Simulation summary

1. AlLi7Nb2O10 (space group P1): DFT-r2SCAN bulk modulus 112 GPa